Computed values

formula; case; method; remark; result
reduced-density amorphous InGaZnO4 (ρ = 5.53 g cm⁻³); "O atom (bonded to 2 Ga and 1 Zn; 2.87 Å from the defect) at an O vacancy holding one H (charge -1; as H on metal; the missing O was bonded to 1 In and 2 Ga; nearest metals Ga at 1.6 Å, In at 2.3 Å, Ga at 2.6 Å, Zn at 3.5 Å and Ga at 3.5 Å)"; r2SCAN; "such values missed their lab check; a learned potential made the glass; metals trap two of the electrons, and in HSE06 such forms are almost never as stable as charge +1; includes a lasting rearrangement of the glass"; "nuclear quadrupole coupling constant C_Q of ¹⁷O 5.27 MHz; asymmetry parameter of the nuclear quadrupole interaction 0.29"
amorphous oxide of Ga and Zn in the atomic ratio 1:1; "O atom (bonded to 2 Ga and 1 Zn; to 2 Ga and 2 Zn without the defect; 2.59 Å from the defect) at an O vacancy holding two H (charge 0; as two H on metals; the missing O was bonded to 2 Ga and 1 Zn; nearest metals Ga at 1.8 Å, Zn at 1.9 Å, Ga at 2.2 Å, Zn at 3.2 Å and Ga at 3.2 Å)"; HSE06 on r2SCAN geometries; "such values missed their lab check; a learned potential made the glass"; nuclear quadrupole coupling constant C_Q of ¹⁷O 4.72 MHz
amorphous oxide of In and Zn in the atomic ratio 1:1; "O atom (bonded to 2 In and 2 Zn; 3.23 Å from the defect) at an O vacancy (charge 0; the missing O was bonded to 3 In and 1 Zn; nearest metals Zn at 1.8 Å, In at 2.0 Å, In at 2.5 Å, In at 2.7 Å and Zn at 2.8 Å)"; HSE06 on r2SCAN geometries; "such values missed their lab check; a learned potential made the glass"; nuclear quadrupole coupling constant C_Q of ¹⁷O -2.36 MHz
amorphous oxide with a metal composition of In:Ga:Zn = 1:3:2; "O atom (bonded to 1 In and 2 Zn; 3.87 Å from the defect) at interstitial H (charge -1; as a hydroxyl; nearest metals Zn at 2.6 Å, In at 2.6 Å, In at 2.7 Å, Ga at 3.0 Å and Ga at 3.1 Å)"; r2SCAN; "such values missed their lab check; a learned potential made the glass; metals trap two of the electrons, and in HSE06 such forms are almost never as stable as charge +1"; "nuclear quadrupole coupling constant C_Q of ¹⁷O 4.04 MHz; asymmetry parameter of the nuclear quadrupole interaction 0.46"
amorphous oxide with a metal composition of In:Ga:Zn = 4:2:3; "O atom (bonded to 2 In and 2 Zn; 3.91 Å from the defect) at an O vacancy holding one H (charge -1; as H on metal; the missing O was bonded to 2 In and 2 Ga; nearest metals In at 1.5 Å, Zn at 1.7 Å, In at 2.3 Å, Ga at 2.8 Å and Ga at 3.7 Å)"; LAK on r2SCAN geometries; "such values missed their lab check; a learned potential made the glass; metals trap two of the electrons, and in HSE06 such forms are almost never as stable as charge +1"; nuclear quadrupole coupling constant C_Q of ¹⁷O 2.45 MHz
amorphous In-Ga-Zn oxide (In:Ga:Zn = 1:2:1); O atom (bonded to 3 In and 1 Ga at 1.85 to 2.53 Å), defect-free, quenched sample 2; r2SCAN; "such values missed their lab check; a learned potential made the glass; the sign means little, as η is near 1"; "nuclear quadrupole coupling constant C_Q of ¹⁷O 3.85 MHz; asymmetry parameter of the nuclear quadrupole interaction 0.90"
amorphous oxide with a metal composition of In:Ga:Zn = 1:1:2; "O atom (of a hydroxyl; neighbours Zn at 1.99 Å (which has 4 O), Zn at 2.19 Å (5 O), In at 2.28 Å (6 O); H at 0.969 Å; 0.97 Å from the defect) at interstitial H (charge -1; as a hydroxyl; nearest metals Zn at 2.4 Å, Zn at 2.5 Å, In at 2.7 Å, Zn at 2.8 Å and Zn at 3.3 Å)"; r2SCAN; "such values missed their lab check; a learned potential made the glass; metals trap two of the electrons, and in HSE06 such forms are almost never as stable as charge +1; includes a lasting rearrangement of the glass"; "nuclear quadrupole coupling constant C_Q of ¹⁷O -6.42 MHz; asymmetry parameter of the nuclear quadrupole interaction 0.70"
amorphous In-Ga-Zn oxide (In:Ga:Zn = 3:1:1); "O atom (bonded to 4 In; 3.08 Å from the defect) at an O vacancy holding one H (charge +1; as H on metal; the missing O was bonded to 2 In, 1 Ga and 1 Zn; nearest metals Ga at 1.9 Å, In at 2.4 Å, In at 2.5 Å, Zn at 2.6 Å and In at 3.4 Å)"; r2SCAN; "such values missed their lab check; a learned potential made the glass"; "nuclear quadrupole coupling constant C_Q of ¹⁷O -1.94 MHz; asymmetry parameter of the nuclear quadrupole interaction 0.72"
amorphous In-Ga-Zn oxide (In:Ga:Zn = 2:1:1); O atom (bonded to 1 In, 1 Ga and 1 Zn at 1.86 to 2.18 Å), defect-free, quenched sample 1; HSE06 on r2SCAN geometries; "such values missed their lab check; a learned potential made the glass"; nuclear quadrupole coupling constant C_Q of ¹⁷O 4.86 MHz
amorphous In-Ga-Zn oxide (In:Ga:Zn = 5:1:6); "O atom (bonded to 2 In and 1 Zn; to 3 In and 1 Zn without the defect; 2.80 Å from the defect) at an O vacancy holding two H (charge 0; as two H on metals; the missing O was bonded to 1 In, 1 Ga and 1 Zn; nearest metals Zn at 1.9 Å, Ga at 1.9 Å, In at 2.3 Å, Zn at 3.4 Å and Zn at 3.5 Å)"; r2SCAN; "such values missed their lab check; a learned potential made the glass"; "nuclear quadrupole coupling constant C_Q of ¹⁷O 3.69 MHz; asymmetry parameter of the nuclear quadrupole interaction 0.48"
amorphous oxide with a metal composition of In:Ga:Zn = 1:4:1; "O atom (bonded to 3 Ga; 3.70 Å from the defect) at an O vacancy (charge +2; the missing O was bonded to 3 Ga; nearest metals Ga at 2.0 Å, Ga at 2.1 Å, Ga at 2.2 Å, Ga at 2.9 Å and Ga at 3.5 Å)"; HSE06 on r2SCAN geometries; "such values missed their lab check; a learned potential made the glass; includes a lasting rearrangement of the glass"; nuclear quadrupole coupling constant C_Q of ¹⁷O 3.54 MHz
amorphous oxide with a metal composition of In:Ga:Zn = 3:1:2; "O atom (bonded to 1 In, 1 Ga and 1 Zn; 3.39 Å from the defect) at interstitial H (charge +1; as a hydroxyl; nearest metals Zn at 2.3 Å, Zn at 2.3 Å, In at 2.6 Å, In at 2.9 Å and In at 3.0 Å)"; r2SCAN; "such values missed their lab check; a learned potential made the glass"; "nuclear quadrupole coupling constant C_Q of ¹⁷O 5.45 MHz; asymmetry parameter of the nuclear quadrupole interaction 0.15"
amorphous oxide with a metal composition of In:Ga:Zn = 2:2:1; "O atom (bonded to 2 In and 1 Ga; 3.55 Å from the defect) at interstitial H (charge -1; as a hydroxyl; nearest metals In at 2.6 Å, In at 2.8 Å, In at 2.9 Å, Ga at 3.0 Å and In at 3.1 Å)"; LAK on r2SCAN geometries; "such values missed their lab check; a learned potential made the glass; the structure isn't a minimum in HSE06; metals trap two of the electrons, and in HSE06 such forms are almost never as stable as charge +1; includes a lasting rearrangement of the glass"; nuclear quadrupole coupling constant C_Q of ¹⁷O 5.73 MHz
amorphous oxide with a metal composition of In:Ga:Zn = 2:1:2; "O atom (bonded to 1 In, 1 Ga and 1 Zn; 3.20 Å from the defect) at an O vacancy (charge 0; the missing O was bonded to 2 In, 1 Ga and 1 Zn; nearest metals Zn at 1.5 Å, In at 1.9 Å, Ga at 2.5 Å, In at 2.6 Å and Zn at 3.1 Å)"; r2SCAN; "such values missed their lab check; a learned potential made the glass; the sign means little, as η is near 1"; "nuclear quadrupole coupling constant C_Q of ¹⁷O 3.89 MHz; asymmetry parameter of the nuclear quadrupole interaction 0.99"
amorphous oxide of In and Ga in the atomic ratio 1:2; O atom (bonded to 3 Ga at 1.83 to 2.01 Å), quenched structure 2, no defects; r2SCAN; "such values missed their lab check; a learned potential made the glass"; "nuclear quadrupole coupling constant C_Q of ¹⁷O 5.07 MHz; asymmetry parameter of the nuclear quadrupole interaction 0.50"
amorphous In-Ga-Zn oxide (In:Ga:Zn = 4:1:1); "O atom (bonded to 3 In and 1 Ga; 3.98 Å from the defect) at interstitial H (charge +1; as a hydroxyl; nearest metals In at 2.7 Å, In at 2.8 Å, In at 2.9 Å, In at 3.0 Å and In at 3.1 Å)"; r2SCAN; "such values missed their lab check; a learned potential made the glass; includes a lasting rearrangement of the glass"; "nuclear quadrupole coupling constant C_Q of ¹⁷O -1.68 MHz; asymmetry parameter of the nuclear quadrupole interaction 0.81"